Formula  Symmetry  Case  Theory  Remark  Result
amorphous TiO2 surface bearing 4.1 OH groups per nm²  -  MoCl5 adsorbed on a full inhibitor layer of 3-hexyne (bound by hexyne + H* → C6H11*; 2.7 per nm²), 1.46 nm² cell  r2SCAN+rVV10  one patch of a glass that a learned potential made  minimum interatomic distance between Cl of the adsorbed molecule and Ti of the substrate surface 2.94 Å; z(Mo, precursor) − z(top heavy atom, undisturbed layer) -1.5 Å; net charge of the adsorbed molecule by Bader charge analysis -0.62 e
MoF6 adsorbed on bare Ge(100), with buckled dimers (p(2×2))  -  coverage 0.78 per nm², intact  r2SCAN+rVV10  partly dissociated, with a bond stretched by over 18%; the gap nearly closes, so it's sensitive to the cell and method  substrate deformation energy E_def,sub 0.69 eV; E_def(adsorbate) 2.44 eV; ΔE_int of the deformed adsorbate and slab -5.07 eV; change in nonlocal dispersion energy on adsorption -0.28 eV
hydroxylated m-HfO2(-111) with terminal and bridging OH coverages of 2.3 and 2.3 nm⁻²  -  intact adsorbed SiF4, coverage 0.76 per nm²  r2SCAN on r2SCAN+rVV10 geometries  -  ΔE_vac (adsorbate-covered minus adsorbate-free surface) 0.48 eV
Ta  #229  bound vacancy–carbon pair  r2SCAN  not checked against measurements  log₁₀ cv for 50% C trapping at 100 °C (cv in vacancies per host atom) -6.8; log₁₀ cv for 50% C trapping at 400 °C (cv in vacancies per host atom) -4.2; log₁₀ cv for 50% C trapping at 800 °C (cv in vacancies per host atom) -3.0
CsCl-type RuAl(110) with 14.3 O/nm² at its interface with another CsCl-type RuAl(110)  -  listed from the bottom up, close-packed rows parallel  RPBE  the same calculation in r2SCAN missed its lab check; an idealized interface; the parted faces rebuild; a lower structure may exist  work of separation at the weakest cut 1.18 J/m²
cleavage of the Ge–Si bond by aqueous F⁻ in the Ge(SiH3)(OH)2-SiH3 cluster model of SiGe  -  no further explicit waters, etchant at 1 mol/L, associative path  PBE0-D3(BJ)/SMD//B3LYP-D4  this method missed its lab check; with so few waters the separated reactants lie too high, so the etchant seems too reactive  Gibbs energy ΔG of the post-reactive complex relative to the reactants at infinite separation (25 °C) -19.8 kJ mol⁻¹
Pt  #225  in shear on (001) along [110], other stresses relaxed  r2SCAN  a lower, probably false magnetic state was set aside  minimum eigenvalue of the acoustic tensor at 3.5% shear strain 12.7 GPa
fluorinated bixbyite Y2O3(111), with 3.1 bridging F per nm²  -  surface F atom (bonded to 3 Y; 0.2 Å below the surface's top heavy atom; one of 3 alike)  r2SCAN ΔSCF on r2SCAN+rVV10 geometries  its lab check passed, but had no case like this  F 1s binding energy (referenced to the vacuum level, calibrated to one measured line) 690.03 eV
As2Se3  #12  Sn_Se, on the 4i site with 3 As neighbours at a mean 2.64 Å  HSE06  -  shortest Sn–As separation, defect charge 0 2.73 Å; Sn off-site displacement, q = 0 0.31 Å; shortest Sn–As separation, defect charge -2 2.68 Å; Sn off-site displacement, q = -2 0.24 Å
amorphous indium gallium zinc oxide with an atomic ratio of In:Ga:Zn = 5:1:6  -  O atom (bonded to 2 In and 1 Ga at 1.84 to 2.14 Å), defect-free, quenched sample 4  LAK on r2SCAN geometries  such values missed their lab check; a learned potential made the glass  oxygen-17 quadrupolar coupling C_Q 4.52 MHz
Na–Hf pair (neutral atoms, isolated)  -  lowest electronic state found  scalar-relativistic r2SCAN  -  HOMO energy at 0.6 Å -2.96 eV; HOMO energy at 0.7 Å -3.68 eV; HOMO energy at 0.8 Å -4.45 eV; HOMO energy at 0.9 Å -3.47 eV; HOMO energy at 1 Å -2.78 eV; HOMO energy at 1.1 Å -2.36 eV
adsorbate reaction NH* + O* ⟶ OH* + N* on the (110) surface of molybdenum  -  -  harmonic transition-state theory on rev-vdW-DF2  this method missed its lab check on barriers  log10 of the forward rate coefficient in s⁻¹ per surface site at 200 °C, for unit coverages of the reactants -2.8; log10 of the forward rate coefficient in s⁻¹ per surface site at 300 °C, for unit coverages of the reactants -0.1; log10 of the forward rate coefficient in s⁻¹ per surface site at 400 °C, for unit coverages of the reactants 1.9; log10 of the reverse rate coefficient in s⁻¹ per surface site at 300 °C, for unit coverages of the reacting species 7.8